## rhombohedral CoPt2Ni4 [R3m, No. 160], (11-20) face, 6.5 Å slab
DFT (LDA) results
work function: 4.69 eV

## monoclinic HfTaSe2Te2 [C2/m, No. 12], 2D sheet, layer count 1
optB88-vdW results
remark: doubtful
work function: 4.89 eV

## tetragonal La5AgIn4 [P4/mmm, No. 123], (1 1 0) face, 10.4 Å slab
DFT-HSE06 results
work function: 2.87 eV

## tetragonal Ba3O2 [I41md, No. 109], (1 1 0) face, 10.9 Å slab
DFT-HSE06 results
remark: doubtful
work function: 1.97 eV

## V5WRu4 [P4/mmm], (110) surface, 8.5 Å film
DFT-r2SCAN results
work function: 4.77 eV

## hexagonal La3RhPt2In3 [P-62m, No. 189], (10-10) face, 19.9 Å slab
vdW-DF3-opt2 results
work function: 3.33 eV

## tetragonal Y4IrAg3 [P4/mmm, No. 123], (1 1 0) face, 9.9 Å slab
vdW-DF-C09 results
work function: 2.82 eV

## BaRhTeO6, thin film exposing the (11-20) face, around 8 Å in thickness, indices relative to the ordered structure's axes, outermost O exchanged for Se
HISS results
remark: doubtful: this k-mesh is coarse for a metal
work function: 5.80 eV